Simulation summary

With r2SCAN meta-GGA, we obtain for Hg on Si's site in zinc-blende SiGe in F-43m (an ordered alloy, charge -2) (remark: such values missed their lab check; one k-point can split like atoms by about 0.3 eV) an initial-state Ge 2p binding-energy shift from the perfect crystal (mean over 4 atoms 2.5 Å from the defect's centre) of -1.15 eV.